DFT results

tetragonal AgLu2LiTe4 (space group P-4, no. 81) | r2SCAN+rVV10 | E_form -1.20 eV per atom
tetragonal TaKP2 (space group I-42d, no. 122) | DFT (r2SCAN) | E_form -0.42 eV per atom
trigonal Ta2Sr4O9 (space group P-3c1, no. 165) | DFT (r2SCAN) | E_form -3.23 eV per atom
orthorhombic GaRu3 (space group Pmma, no. 51) | DFT (LDA) | E_form -0.07 eV per atom
cubic OsAcGe3 (space group Pm-3n, no. 223) | DFT (r2SCAN) | E_form -0.39 eV per atom
orthorhombic Ta2Sc5N8 (space group Immm, no. 71) | DFT (r2SCAN) | E_form -1.85 eV per atom
orthorhombic AlCoFe14 (space group Cmmm, no. 65) | DFT (r2SCAN) | E_form -0.07 eV per atom
hexagonal Ta2MgSrBa2O9 (space group P6_3/mmc, no. 194) | DFT (r2SCAN) | E_form -3.26 eV per atom